Rb2Li2CaZnSe4 (space group C222), applied [010]–[001] shear of +1.12% | HSE06 hybrid DFT | calculated direct gap Eg,dir: 3.309 eV
orthorhombic beryllium silicon nitride (space group Pna21), under 5 GPa | DD-PBE0 | calculated direct gap Eg,dir: 7.302 eV